Computed values

Q: What does HSE06-D3(BJ)//r²SCAN+rVV10 give for the reaction O-NbF4* + H2O → O-NbF3(OH)* + HF (co-reactant's ligand exchange; following O-H* + NbF5 → O-NbF4* + HF; the grafted Nb is bonded to one O and one OH of the surface) on α-cristobalite SiO₂(101) at a hydroxyl coverage of 4.9 nm⁻² (one OH per silanol Si) (1.63 nm² cell) (remark: not checked against measurements)?
A: The adsorption energy E_ads of the reactant (negative = exothermic) is -0.89 eV, the E_rxn (non-interacting reactants to non-interacting products) is 0.41 eV, the overall reaction energy at the most favourable site found (isolated reactants → isolated products) is 0.18 eV, the reaction energy ΔE from non-interacting reactants to adsorbed products, desorption not included is -0.06 eV and the ΔE_des (gaseous product) is 0.47 eV.